{"formula": "Sn2Zn2Ca", "sg": "P4/nmm", "case": "neutral tin antisite on the calcium site, 30-atom supercell, referenced to the pure elements", "xc": "DFT-r2SCAN", "formation enthalpy [eV]": 2.9}
{"formula": "Al8CuTi3", "sg": "Imm2", "case": "neutral missing titanium atom (site 2 of 3), 24-atom supercell, referenced to the pure elements", "xc": "DFT-PBEsol", "formation enthalpy [eV]": 2.1}